Simulation summary

HSE06 run on ZB gallium arsenide, Mn replacing Ga, charge 0, spin 2, about C3v symmetry, nucleus: As with 3 Ga at 2.43 to 2.44 Å and 1 Mn at 2.52 Å, 2.52 Å from the atom with the most spin (remark: rough, as it's sensitive to the k-mesh; the isotropic part lacks core polarization; in a test radical the isotropic part was over 25% off the all-electron value) finished: ⁷⁵As hyperfine principal component A1 (ordered by increasing magnitude) = 13.5 MHz, ⁷⁵As A-tensor principal value (second largest in magnitude) = 13.5 MHz, largest-magnitude principal value of the ⁷⁵As hyperfine tensor = -26.6 MHz